| Formula | Case | Method | Ground-state partial charge on Hf from Bader analysis [e] | Bader charge on Hf in the core-hole state, including the charge of the hole [e] |
|---|---|---|---|---|
| bare monoclinic HfO2(-111) | surface Hf atom (bonded to 6 O, and to C of the adsorbate; 0.8 Å below the adsorbate-free surface's top heavy atom) beside intact adsorbed AlEt3, coverage 0.76 per nm² | r²SCAN on r²SCAN+rVV10 geometries | 2.63 | 2.73 |